First-principles data

Task: estimate the PET-OMat-S+D3(BJ) (machine-learned potential) result for ordered SnSi1.5Ge0.5C2 (space group P1, No. 1).
Answer: bulk modulus 145 GPa

Task: estimate the GGA-PBEsol result for N substituting for O (site 1 of 2) in TiO2 (space group Imma) (under +3% of biaxial strain in the (100) plane, 5% N).
Answer: calculated widest gap near the Fermi level 1.123 eV and calculated gap between filled and empty levels 0.461 eV
In the lab, undoped TiO2 (phase not stated) shows a band gap of 3.03 eV (0 K, direct).

Q: What does GGA-PBE give for InGaS3 (space group R3c)?
A: The volume is 21 Å³ per atom.

Task: estimate the GGA-PBEsol result for Ga6PAs2Sb3 (space group Pm, No. 6).
Answer: lattice constant a 7.167 Å, lattice constant b 4.144 Å and lattice constant c 10.14 Å

Q: What does GGA-PBE give for a substitutional boron impurity at the nitrogen site (BN) (next to 3 Nb and 3 Zr) in HfZr2NbN4 (space group P-6m2, No. 187) (sublattice concentration 1/16) (remark: doubtful: it includes the strain energy of another functional's geometry)?
A: The substitution energy is 1.8 eV.

Task: estimate the GGA-PBEsol result for the (0001) surface of ilmenite CdSnO3 (space group R-3) (15.0 Å film).
Answer: mean distance to the nearest neighbour 2.083 Å, distance between the film's outermost nuclei 12.89 Å and shortest distance between two atoms 2.037 Å

Q: What does GGA-PBEsol give for Rb2AgInBr5Cl (space group I4mm)?
A: The volume is 31 Å³ per atom.

Task: estimate the TPSS result for BiSbSeTe2(010) surface (space group Cm, No. 8) (thickness t = 6.4 Å) (remark: doubtful: it includes the strain energy of another functional's geometry).
Answer: surface energy 0.4 J/m²

Q: What does WC give for the (100) surface of In4GaBi5 (space group I-4m2) (4.8 Å film) (remark: doubtful: it includes the strain energy of another functional's geometry)?
A: The surface energy is 0.3 J/m².

Q: What does GGA-PBEsol give for the (11-20) surface of MgFeO2 (space group R-3m) (8.9 Å film)?
A: The mean distance to the nearest neighbour is 2.025 Å, the distance between the film's outermost nuclei is 7.297 Å and the shortest distance between two atoms is 1.986 Å.

Q: What does WC give for tetragonal WSi2 (remark: doubtful: it includes the strain energy of another functional's geometry)?
A: The formation energy is -0.4 eV per atom.
Measurements on it find a formation enthalpy of -94.1 kJ/mol (298 K).

Task: estimate the SevenNet-0 (machine-learned potential) result for NiB(001) surface (space group Cmcm, No. 63) (thickness t = 10.4 Å).
Answer: surface energy 1.9 J/m²

Q: What does PW91 give for TiCu2Al(110) surface (space group P4mm, No. 99) (thickness t = 10.3 Å)?
A: The work function is 4.3 eV.

Q: What does GGA-PBE give for Pb2CGe (space group P63mc, No. 186)?
A: The density of states within about 0.2 eV of the Fermi level is 0.406 states/eV per atom.

Task: estimate the r²SCAN result for InGa4AlN6 (space group P3, No. 143).
Answer: mean electron effective mass 0.19 electron masses

Task: estimate the GGA-PBE result for ordered Al0.75In1.25O3 (space group P1, No. 1) (remark: doubtful).
Answer: hole mass (harmonic mean over directions) 2.829 m_e